Calculated properties

LaYO$_2$Cl$_2$ [Pmma]; DFT (r2SCAN); net spin moment: 0.00 μB/atom
MnFeBeB [Pmn2$_1$]; DFT (r2SCAN); net spin moment: 1.02 μB/atom